According to r²SCAN, the (11-20) surface of SrZn2Sb2 in P-3m1 (9.0 Å film) has an E_vac − E_VBM of 3.9 eV.